MoOF4 adsorbed on a full inhibitor layer of acetic acid (bound by AcOH + NH2* → C2H3O2* + NH3; 4.3 per nm²), less one molecule per cell, on amorphous Si3N4 with 4.3 NH2 and 4.3 NH per 100 Å² of surface (1.16 nm² cell) was studied in transition-state theory on HSE06-D3(BJ)//r²SCAN+rVV10 (remark: not checked against measurements; one patch of a glass that a learned potential made; the slab has a lower form; with estimated vibrations), where its Arrhenius E_a for molecular desorption at 400 °C equals 1.16 eV, its common logarithm of k_des in s⁻¹ for the molecularly adsorbed species leaving intact at 250 °C equals 5.8, its common logarithm of k_des in s⁻¹ for the molecularly adsorbed species leaving intact at 400 °C equals 8.3 and its common logarithm of k_des in s⁻¹ for the molecularly adsorbed species leaving intact at 550 °C equals 9.8.
HfCl4 adsorbed on a full inhibitor layer of p-toluidine (bound by toluidine → C7H8N* + ½ H2; 2.0 per nm²) on bare W(110) (1.48 nm² cell) was studied in transition-state theory on r²SCAN+rVV10 (remark: not checked against measurements; with estimated vibrations), where its Arrhenius E_a for molecular desorption at 250 °C equals 1.34 eV, its log10(ν_des / s⁻¹) for desorption of the intact molecule at 250 °C equals 18.3, its common logarithm of k_des in s⁻¹ for the molecularly adsorbed species leaving intact at 150 °C equals 2.4, its common logarithm of k_des in s⁻¹ for the molecularly adsorbed species leaving intact at 250 °C equals 5.4 and its common logarithm of k_des in s⁻¹ for the molecularly adsorbed species leaving intact at 350 °C equals 7.5.
Dichlorodimethylsilane adsorbed on amorphous SiO2 with 4.1×10¹⁴ OH/cm² (1.45 nm² cell) was studied in transition-state theory on optB88-vdW//r²SCAN+rVV10 (remark: not checked against measurements; one patch of a glass that a learned potential made; the slab has a lower form), where its Arrhenius E_a for molecular desorption at 250 °C equals 0.88 eV, its common logarithm of k_des in s⁻¹ for the molecularly adsorbed species leaving intact at 150 °C equals 5.8, its common logarithm of k_des in s⁻¹ for the molecularly adsorbed species leaving intact at 250 °C equals 7.8, its common logarithm of k_des in s⁻¹ for the molecularly adsorbed species leaving intact at 350 °C equals 9.2 and its common logarithm of k_des in s⁻¹ for the molecularly adsorbed species leaving intact at 450 °C equals 10.1.
Tetrakis(dimethylamido)titanium adsorbed on amorphous Al2O3 with 7.2×10¹⁴ OH/cm² (1.11 nm² cell) was studied in transition-state theory on optB88-vdW//r²SCAN+rVV10 (remark: not checked against measurements; one patch of a glass that a learned potential made; the slab has a lower form), where its Arrhenius E_a for molecular desorption at 250 °C equals 1.55 eV, its common logarithm of k_des in s⁻¹ for the molecularly adsorbed species leaving intact at 150 °C equals 3.8, its common logarithm of k_des in s⁻¹ for the molecularly adsorbed species leaving intact at 250 °C equals 7.4, its common logarithm of k_des in s⁻¹ for the molecularly adsorbed species leaving intact at 350 °C equals 9.8 and its common logarithm of k_des in s⁻¹ for the molecularly adsorbed species leaving intact at 450 °C equals 11.5.
Within transition-state theory on r²SCAN+rVV10, butyl(dimethylamino)dimethylsilane adsorbed on amorphous HfO2 with 6.7×10¹⁴ OH/cm² (1.19 nm² cell) (remark: not checked against measurements; crowded by its periodic images; one patch of a glass that a learned potential made) is found to have an Arrhenius E_a for molecular desorption at 250 °C of 1.28 eV, a log10(ν_des / s⁻¹) for desorption of the intact molecule at 250 °C of 20.4, a common logarithm of k_des in s⁻¹ for the molecularly adsorbed species leaving intact at 150 °C of 5.1, a common logarithm of k_des in s⁻¹ for the molecularly adsorbed species leaving intact at 250 °C of 8.0, a common logarithm of k_des in s⁻¹ for the molecularly adsorbed species leaving intact at 350 °C of 10.0 and a common logarithm of k_des in s⁻¹ for the molecularly adsorbed species leaving intact at 450 °C of 11.4.
Tetrakis(dimethylamido)hafnium adsorbed on amorphous Ta2O5 with 4.7 OH per nm² (1.27 nm² cell) was studied in transition-state theory on r²SCAN+rVV10 (remark: not checked against measurements; one patch of a glass that a learned potential made; the slab has a lower form), where its Arrhenius E_a for molecular desorption at 250 °C equals 2.06 eV, its log10(ν_des / s⁻¹) for desorption of the intact molecule at 250 °C equals 22.9, its common logarithm of k_des in s⁻¹ for the molecularly adsorbed species leaving intact at 150 °C equals -1.7, its common logarithm of k_des in s⁻¹ for the molecularly adsorbed species leaving intact at 250 °C equals 3.0, its common logarithm of k_des in s⁻¹ for the molecularly adsorbed species leaving intact at 350 °C equals 6.2 and its common logarithm of k_des in s⁻¹ for the molecularly adsorbed species leaving intact at 450 °C equals 8.5.
Within transition-state theory on HSE06-D3(BJ)//r²SCAN+rVV10, PCl3 adsorbed on amorphous Si2N2O with 1.7 NH2, 3.4 OH and 3.4 NH per nm² (1.18 nm² cell) (remark: not checked against measurements; one patch of a glass that a learned potential made; the slab has a lower form) is found to have an Arrhenius E_a for molecular desorption at 250 °C of 0.53 eV, a common logarithm of k_des in s⁻¹ for the molecularly adsorbed species leaving intact at 150 °C of 9.8, a common logarithm of k_des in s⁻¹ for the molecularly adsorbed species leaving intact at 250 °C of 11.0, a common logarithm of k_des in s⁻¹ for the molecularly adsorbed species leaving intact at 350 °C of 11.8 and a common logarithm of k_des in s⁻¹ for the molecularly adsorbed species leaving intact at 450 °C of 12.4.
MoO2Cl2 adsorbed on a full inhibitor layer of isopropanol (bound by iPrOH → C3H7O* + ½ H2; 3.9 per nm²), less one molecule per cell, on bare molybdenum(110) (1.54 nm² cell) was studied in transition-state theory on optB88-vdW//r²SCAN+rVV10 (remark: not checked against measurements; the inhibitors move aside, over an unknown barrier; with estimated vibrations), where its Arrhenius E_a for molecular desorption at 400 °C equals 3.98 eV, its common logarithm of k_des in s⁻¹ for the molecularly adsorbed species leaving intact at 250 °C equals -20.2, its common logarithm of k_des in s⁻¹ for the molecularly adsorbed species leaving intact at 400 °C equals -11.6 and its common logarithm of k_des in s⁻¹ for the molecularly adsorbed species leaving intact at 550 °C equals -6.2.